DFT results

At the r2SCAN+rVV10 level, the reaction Si3H8(g) → SiH(SiH3)2* + H* (dissociative adsorption) at two top atoms that surface each other across a trough (bare Si and bare Si) on Si(110) surface with all other surface sites capped by H (1.25 nm² cell) shows a ZPE shift of the initial-state adsorption energy (before reaction) of -0.02 eV and a change in the product's energy relative to the separated reactants on including ZPE of 0.02 eV.